When a Ga atom (with a share of the trapped electrons; neighbours O at 1.91, 1.98, 2.08 and 2.10 Å; nearest metal In at 2.75 Å; 1.63 Å from the defect) at an O vacancy holding one H (charge -1; as H on metal; the missing O was bonded to 1 In and 2 Ga; nearest metals Ga at 1.6 Å, In at 1.7 Å, Ga at 2.1 Å, Ga at 3.2 Å and Ga at 3.8 Å) in amorphous In-Ga oxide (In:Ga = 1:2) is calculated with LAK ΔSCF on r²SCAN geometries (remark: not checked against measurements; a learned potential made the glass; metals trap two of the electrons, and in HSE06 such forms are almost never as stable as charge +1; without the cell's charged background, about 0.2 eV higher per unit of positive charge), the Ga 2p chemical shift in binding energy, referenced to the average of all Ga sites in the defect-free film is -0.28 eV.